Calculated properties

Al₃Ga₃N₄As₂ (P3m1, trigonal), +0.8% equibiaxial strain in (0001) by GGA-PBEsol -> density of states within about 0.4 eV of the Fermi energy 0.132 states/eV per atom, strain energy 0.994 meV/atom, mean biaxial stress (tension positive) 1.652 GPa